Simulation summary

| Formula | Symmetry | Case | Functional | Share of the lattice thermal conductivity that is tunnelling between modes at 300 K by the Boltzmann equation in a learned potential [%] | Share of the heat-carrying phonons' scattering that is by four-phonon collisions at 300 K by the Boltzmann equation in a learned potential [%] | Free path beyond which half of the heat is carried at 300 K by the Boltzmann equation in a learned potential [nm] | Lattice thermal conductivity along a at 300 K by the Boltzmann equation in a learned potential [W/(m K)] | Lattice thermal conductivity along b at 300 K by the Boltzmann equation in a learned potential [W/(m K)] | Lattice thermal conductivity along c at 300 K by the Boltzmann equation in a learned potential [W/(m K)] |
|---|---|---|---|---|---|---|---|---|---|
| Bi₂Ca₃O₆ | P2₁/c | temperature: 300 | Boltzmann equation in PET-MAD, on a structure that the potential relaxed and DFT didn't | 34.77 | 6.3 | 14.4 | 1.52 | 1.22 | 1.57 |